Computed values

When a neutral Cs vacancy in Cs2Hg3Se4 (space group C2/m) (36-atom cell, from the pure elements) is calculated with DFT-r2SCAN (remark: doubtful: it includes the strain energy of another functional's geometry), the defect formation energy is 3.44 eV. When a neutral indium-site vacancy (V_In) (next to 4 Ag, 4 In and 4 Sn) in AgIn2Sn2 (space group I4mm) (25-atom supercell, referenced to the pure elements) is calculated with DFT-HSE06 (remark: doubtful: it includes the strain energy of another functional's geometry), the defect formation energy is 0.29 eV. When the neutral hydrogen interstitial (H_i) in filled β-Mn-type Mo3NNi2 (24-atom supercell, referenced to the pure elements) is calculated with r²SCAN+SOC, the defect formation energy is 0.16 eV. When neutral antisite antimony on the hafnium sublattice (Sb_Hf) in Ca2HfSb4Zr (space group P2/m) (32-atom supercell, referenced to the pure elements) is calculated with MS-PBEl (remark: doubtful: it includes the strain energy of another functional's geometry), the defect formation energy is 1.90 eV. We ran PET-OMat-S+D3(BJ) (machine-learned potential) on a neutral mercury-site vacancy (V_Hg) (site 2 of 3) in BeHg3S4 (space group Cm) (32-atom supercell, referenced to the pure elements) and found that its defect formation energy is 1.94 eV. When neutral antisite tungsten on the selenium sublattice (W_Se) (site 3 of 3) in S5Se3VW3 (space group Pm) (24-atom supercell, referenced to the pure elements) is calculated with PET-OMAD-S (machine-learned potential) (remark: doubtful: it includes the strain energy of another functional's geometry), the defect formation energy is 5.09 eV. We ran DFT-r2SCAN on a neutral Mn-on-Pd antisite (next to 2 Fe, 2 Mn, 6 Ni and 2 Pd) in Mn2FePd3Ni6 (space group Amm2) (24-atom cell, from the pure elements) and found that its defect formation energy is 0.11 eV. We ran r²SCAN+D4 on neutral antisite cadmium on the sulfur sublattice (Cd_S) in CdS4Yb2 (space group I41/amd) (28-atom supercell, referenced to the pure elements) (remark: doubtful: it includes the strain energy of another functional's geometry) and found that its defect formation energy is 1.07 eV. When the neutral silver self-interstitial (Ag_i) in AgAu6Sn (space group P-6m2) (24-atom supercell, referenced to the pure elements) is calculated with DFT-HSE06 (remark: doubtful: it includes the strain energy of another functional's geometry), the defect formation energy is 2.22 eV. We ran r²SCAN+SOC on the neutral cadmium self-interstitial (Cd_i) in ordered CdSe0.5Te0.5 (space group Cm) (32-atom supercell, referenced to the pure elements) (remark: doubtful: it includes the strain energy of another functional's geometry) and found that its defect formation energy is 1.90 eV. We ran DFT-HSE06 on a neutral silver-site vacancy (V_Ag) in AgGe2Sr2 (space group C2/m) (30-atom supercell, referenced to the pure elements) (remark: doubtful: it includes the strain energy of another functional's geometry) and found that its defect formation energy is 1.00 eV. We ran DFT-HSE06 on the neutral nitrogen interstitial (N_i) in AgBaGa6 (space group P4/mmm) (32-atom supercell, referenced to the pure elements) (remark: doubtful: it includes the strain energy of another functional's geometry) and found that its defect formation energy is 0.61 eV. We ran MACE-MPA-0 (machine-learned potential) on a neutral platinum-site vacancy (V_Pt) in CaLa2Pt2 (space group P4/mbm) (30-atom supercell, referenced to the pure elements) and found that its defect formation energy is 2.57 eV. We ran AM05 on a neutral rhodium-site vacancy (V_Rh) (site 1 of 3) in Ba2Ge4Rh5 (space group Fmmm) (33-atom supercell, referenced to the pure elements) (remark: doubtful: it includes the strain energy of another functional's geometry) and found that its defect formation energy is 1.58 eV. When a neutral Te vacancy (site 3 of 8) in HfZr2PtTe8 (space group P3m1) (36-atom cell, from the pure elements) is calculated with optB88-vdW (remark: doubtful: it includes the strain energy of another functional's geometry), the defect formation energy is 2.80 eV. When a neutral gold-site vacancy (V_Au) (site 3 of 5) in Au5Ca4Si3 (space group Cm) (36-atom supercell, referenced to the pure elements) is calculated with DFT-HSE06 (remark: doubtful: it includes the strain energy of another functional's geometry), the defect formation energy is 1.45 eV. We ran DFT-PBEsol on a neutral nickel-site vacancy (V_Ni) (site 5 of 5) in FeMnNi14 (space group P4/mmm) (32-atom supercell, referenced to the pure elements) and found that its defect formation energy is 1.82 eV. When neutral antisite scandium on the antimony sublattice (Sc_Sb) (site 2 of 2) in SbSc (space group P63/mmc) (Sb-rich environment, 32 atoms per supercell) is calculated with DFT-HSE06 (remark: doubtful: it includes the strain energy of another functional's geometry), the defect formation energy is 7.05 eV. We ran DFT (LDA) on a neutral sulfur-site vacancy (V_S) (site 1 of 3) in HgS3TeZn3 (space group R3m) (32-atom supercell, referenced to the pure elements) (remark: doubtful: it includes the strain energy of another functional's geometry) and found that its defect formation energy is 3.51 eV. We ran DFT-PBEsol on a neutral Nb-on-Hf antisite in HfZr3NbN5 (space group I4mm) (50-atom cell, from the pure elements) (remark: doubtful: the cells may differ in a second way, such as a distortion that only some of them made, so their differences needn't come from the stated change) and found that its defect formation energy is 1.32 eV. We ran DFT-r2SCAN on neutral antisite gallium on the indium sublattice (Ga_In) in GaIn3Mg2O8 (space group R-3m) (56-atom supercell, referenced to the pure elements) and found that its defect formation energy is -0.71 eV. When neutral antisite gold on the scandium sublattice (Au_Sc) in AgAuPdSc (space group I-4m2) (32-atom supercell, referenced to the pure elements) is calculated with r²SCAN+SOC (remark: doubtful: it includes the strain energy of another functional's geometry), the defect formation energy is 2.05 eV. We ran DFT-HSE06 on the neutral oxygen interstitial (O_i) in ordered Ag3Ga0.5Al0.5 (space group P4/mmm) (32-atom supercell, referenced to the pure elements) (remark: doubtful: it includes the strain energy of another functional's geometry) and found that its defect formation energy is -1.04 eV. We ran PET-OMat-S (machine-learned potential) on a neutral La-on-Mg antisite in Mg2LaCo9 (space group C2/m) (36-atom cell, from the pure elements) and found that its defect formation energy is 0.11 eV.